the bands' velocities (r2SCAN, with PBEsol's spin-orbit correction) run on Ga₂TaZn (P4/mmm), spin-orbit: if heavy finished: plasma energy in r2SCAN, with any correction for spin-orbit coupling = 6.75 eV
r2SCAN run on K2NdP5O15 (Cc), (10-1) surface finished: surface energy = 0.75 J/m²